First-principles data

rubidium lanthanum selenide RbLaSe2 [R-3m, No. 166] by r2SCAN+rVV10 -> ΔEf -2.1 eV/atom
Zn2Fe(PO4)2 [P-3, No. 147] by r2SCAN+U -> ΔEf -2.2 eV/atom
Ge3SiO8 [Cmmm] by HSE06 -> ΔEf -1.9 eV/atom
cesium calcium hydride Cs2CaH4 [I4/mmm, No. 139] by r2SCAN+rVV10 -> ΔEf -0.5 eV/atom
Li4Y3Si4 [Immm] by r²SCAN -> ΔEf -0.6 eV/atom
RbZn4SbP2 [R-3m] by r²SCAN -> ΔEf -0.3 eV/atom
barium gold scandium oxide Ba3Au2Sc2O5 [I4/mmm, No. 139] by r²SCAN -> ΔEf -2.8 eV/atom
yttrium zinc silicide Y2ZnSi3 [P-6m2, No. 187] by PBEsol -> ΔEf -0.7 eV/atom
NaHf2S4 [P2/m] by r²SCAN -> ΔEf -1.8 eV/atom
NaTl4 intermetallic [Immm, No. 71] by r²SCAN -> ΔEf -0.1 eV/atom
lithium zinc germanide Li2ZnGe [F-43m, No. 216] by HSE06 -> ΔEf -0.4 eV/atom
NaBaSi2O6 [P4/mmm] by r²SCAN -> ΔEf -2.4 eV/atom